According to r2SCAN+rVV10, C10H18CdO9 (space group C2/c) has a ⟨q<sub>Bader</sub>⟩(Cd) of 1.42 e, a ⟨q<sub>Bader</sub>⟩(H) of 0.38 e, a ⟨q<sub>Bader</sub>⟩(C) of 0.30 e and a ⟨q<sub>Bader</sub>⟩(O) of -1.26 e.

According to r2SCAN+U, La<sub>4</sub>Ni<sub>3</sub>FeO<sub>12</sub> (space group P-1, No. 2) has a ⟨q<sub>Bader</sub>⟩(La) of 2.16 e, a ⟨q<sub>Bader</sub>⟩(Ni) of 1.42 e, a ⟨q<sub>Bader</sub>⟩(Fe) of 1.94 e and a ⟨q<sub>Bader</sub>⟩(O) of -1.24 e.

According to r2SCAN, Ba<sub>2</sub>PdAl<sub>7</sub> (space group P-4m2, No. 115) has a ⟨q<sub>Bader</sub>⟩(Ba) of 1.15 e, a ⟨q<sub>Bader</sub>⟩(Pd) of -1.58 e and a ⟨q<sub>Bader</sub>⟩(Al) of -0.10 e.

At the r2SCAN level, Pd<sub>5</sub>Ag<sub>2</sub>Sn (space group I4/mmm, No. 139) shows a ⟨q<sub>Bader</sub>⟩(Pd) of -0.22 e, a ⟨q<sub>Bader</sub>⟩(Ag) of 0.10 e and a ⟨q<sub>Bader</sub>⟩(Sn) of 0.91 e.

At the r2SCAN+rVV10 level, orthorhombic OsF<sub>6</sub> shows a ⟨q<sub>Bader</sub>⟩(Os) of 3.03 e and a ⟨q<sub>Bader</sub>⟩(F) of -0.50 e.

According to r2SCAN, Sr<sub>2</sub>Pt<sub>6</sub>GaB (space group R-3m, No. 166) has a ⟨q<sub>Bader</sub>⟩(Sr) of 1.43 e, a ⟨q<sub>Bader</sub>⟩(Pt) of -0.63 e, a ⟨q<sub>Bader</sub>⟩(Ga) of 0.58 e and a ⟨q<sub>Bader</sub>⟩(B) of 0.32 e.

According to r2SCAN+rVV10, Y<sub>8</sub>AsTe<sub>4</sub>S<sub>3</sub> (space group R-3m, No. 166) has a ⟨q<sub>Bader</sub>⟩(Y) of 1.67 e, a ⟨q<sub>Bader</sub>⟩(As) of -2.11 e, a ⟨q<sub>Bader</sub>⟩(Te) of -1.44 e and a ⟨q<sub>Bader</sub>⟩(S) of -1.84 e.

According to r2SCAN, Nb<sub>5</sub>SiB<sub>2</sub> T2 phase has a ⟨q<sub>Bader</sub>⟩(Nb) of 0.86 e, a ⟨q<sub>Bader</sub>⟩(Si) of -1.56 e and a ⟨q<sub>Bader</sub>⟩(B) of -1.37 e.